First-principles data

Calculations on glassy La0.56Sr0.44O0.884N0.264 with r²SCAN with HSE06's shift (remark: a learned potential made the glass) yield a calculated E_Tauc of 2.68 eV and a n (λ = 633 nm) of 2.195.
Calculations on glassy 58.8ZrO2–28.2HfO2–13La2O3 (mol%) with r²SCAN with HSE06's shift (remark: a learned potential made the glass) yield a calculated E_Tauc of 5.25 eV and a n (λ = 633 nm) of 2.134.
Calculations on glassy 24.2Nb2O5–41HfO2–34.8ZrO2 (mol%) with r²SCAN with HSE06's shift (remark: a learned potential made the glass) yield a calculated E_Tauc of 4.34 eV and a n (λ = 633 nm) of 2.177.
Calculations on amorphous Ta43Al23Zr18Hf16 oxide with r²SCAN with HSE06's shift (remark: a learned potential made the glass) yield a calculated E_Tauc of 4.85 eV and a n (λ = 633 nm) of 2.031.